First-principles data

BaMg₂O₃ in Immm by HSE06 → calculated minimum direct energy gap 4.93 eV